Calculated properties

| formula | space group | system | method | calculated smallest direct gap [eV] |
|---|---|---|---|---|
| hexalithium uranate (10-11) surface | R-3m | film thickness 15.5 Å | rVV10+SOC | 1.890 |